We ran r2SCAN meta-GGA on ReWLaSrN6 (R3, no. 146) and found that its magnetic moment per atom is 0.00 μ_B/atom. When SnCr3C6SbTe2 (P3m1, no. 156) is calculated with r2SCAN meta-GGA (remark: the magnetic order is undecided), the magnetic moment per atom is 0.23 μ_B/atom. We ran HSE06+D3 on In3AgAs2S2 (P-4m2, no. 115) and found that its magnetic moment per atom is 0.00 μ_B/atom. When MoO3 (I-43m, no. 217) is calculated with r2SCAN+U, the magnetic moment per atom is 0.00 μ_B/atom. When PdTm5Ge2 (Cmcm, no. 63) is calculated with r2SCAN meta-GGA (remark: 4f moments left out), the magnetic moment per atom is 0.00 μ_B/atom. When Ir6Pd3Cs2Te12 (P-31m, no. 162) is calculated with r2SCAN meta-GGA, the magnetic moment per atom is 0.00 μ_B/atom. We ran r2SCAN+rVV10 on Sn3Hg4PbLi8Te16 (Pm, no. 6) and found that its magnetic moment per atom is 0.00 μ_B/atom. When CeY11Co35GaB24 (Cm) is calculated with r2SCAN meta-GGA (remark: the magnetic order is undecided), the magnetic moment per atom is 0.05 μ_B/atom. When Fe3Mn3Nb2Zr2Si2 (P-6m2, no. 187) is calculated with r2SCAN meta-GGA (remark: the magnetic order is undecided), the magnetic moment per atom is 0.32 μ_B/atom. When TiGeSb (Pnma) is calculated with r2SCAN meta-GGA, the magnetic moment per atom is 0.00 μ_B/atom. When Ta6PdSn (Pmma) is calculated with r2SCAN meta-GGA, the magnetic moment per atom is 0.00 μ_B/atom. When SnAgYb (P-6m2, no. 187) is calculated with r2SCAN meta-GGA, the magnetic moment per atom is 0.00 μ_B/atom. When half-Heusler SnIrTa is calculated with r2SCAN+rVV10, the magnetic moment per atom is 0.00 μ_B/atom. When PbW6Ta13 (Cmcm, no. 63) is calculated with r2SCAN+rVV10, the magnetic moment per atom is 0.00 μ_B/atom. We ran r2SCAN+rVV10 on HgSn(BO3)2 (R-3) and found that its magnetic moment per atom is 0.00 μ_B/atom. When MoLaSbO6 (Pnna, no. 52) is calculated with r2SCAN meta-GGA, the magnetic moment per atom is 0.00 μ_B/atom. When Ge2Nb9S6 (P-62m, no. 189) is calculated with r2SCAN meta-GGA, the magnetic moment per atom is 0.00 μ_B/atom. When Rh2AgTe4 (C2/m, no. 12) is calculated with r2SCAN+rVV10, the magnetic moment per atom is 0.00 μ_B/atom. When Mg11Al6Ti6O32 (R32) is calculated with HSE06 hybrid DFT, the magnetic moment per atom is 0.00 μ_B/atom. When Pt9MnK2Si5 (C2, no. 5) is calculated with r2SCAN meta-GGA, the magnetic moment per atom is 0.00 μ_B/atom. We ran DFT (PBEsol) on AgIrSm2 (P2_1/m, no. 11) (remark: 4f moments left out) and found that its magnetic moment per atom is 0.00 μ_B/atom. We ran r2SCAN meta-GGA on Pt4Cu3NaO12 (Im-3, no. 204) (remark: the magnetic order is undecided) and found that its magnetic moment per atom is 0.00 μ_B/atom. We ran HSE06+D3 on Sn3WS5 (Pc) and found that its magnetic moment per atom is 0.00 μ_B/atom. When Ni2Co2Mn2ScSb3 (I-4m2, no. 119) is calculated with r2SCAN meta-GGA (remark: the magnetic order is undecided), the magnetic moment per atom is 1.02 μ_B/atom.